First-principles data

According to HSE06, a neutral Al-on-Y antisite in YSc2Al (P4/mmm) (32-atom cell) has a density of states within about 0.4 eV of the Fermi level of 0.956 states/eV per atom.
At the r2SCAN level, neutral antisite zirconium on the rhodium sublattice (Zr_{Rh}) (site 4 of 5) in ScZr₃Rh₁₂ (P4/mmm) (32-atom cell) shows a density of states within about 0.4 eV of the Fermi level of 0.760 states/eV per atom.
At the r2SCAN+D3(BJ) level, VSnSe₄ (P2/m) shows a density of states within about 0.4 eV of the Fermi level of 0.518 states/eV per atom, a spin polarisation near the Fermi level of 58.69 % and a largest spin moment on one atom of 1.470 μB.
According to MS-PBEl, Hf substituting for La (site 1 of 2) in LaZnSn (P63/mmc) (1 in 12) has a density of states within about 0.4 eV of the Fermi level of 0.325 states/eV per atom.